| crystal | symmetry | system | method | remark | result |
|---|---|---|---|---|---|
| RhIn2 | I4/mcm | (101) surface, 8.6 Å film | r²SCAN | doubtful: the cells may differ in a second way, such as a distortion that only some of them made, so their differences needn't come from the stated change | near-Fermi-level density of states (DOS, window half-width ≈ 0.2 eV) 0.648 states/eV per atom |
| Sc4SbTe3 | I4/mmm, no. 139 | - | r²SCAN | - | heat of formation -1.27 eV/atom |